DFT results

crystal & symmetry & case & theory & isotropic ¹³C hyperfine coupling constant [MHz] & dipolar part of the ¹³C hyperfine interaction, (A∥ − A$_{iso}$)/2 [MHz] & Voronoi atomic spin population ρ [electrons] \\
\hline
4H-SiC & P6$_3$mc, #186 & nitrogen–titanium complex (N$_{\mathrm{i}}$–Ti$_{\mathrm{Si}}$), 4H polytype, charge 0, spin 1/2, on the quasi-cubic site of Si, about Cs symmetry, nucleus: C with 4 Si at 1.85 to 1.90 Å, 3.93 Å from the atom with the most spin, mean of 2 alike & PBEsol on HSE06 geometries & 11.8 & 2.91 & 0.027 \\
C & Fd-3m & W on C's site, charge +1, spin 1/2, about D2d symmetry, nucleus: C with 4 C at 1.50 to 1.56 Å, 2.61 Å from the atom with the most spin, mean of 8 alike & DD-PBE0 on HSE06 geometries & 32.7 & 2.44 & 0.019 \\